DFT results

[PBE0@PBE] BaO₆SrZr₂ in P4/mmm, No. 123, at 6 GPa: theoretical bandgap = 5.84 eV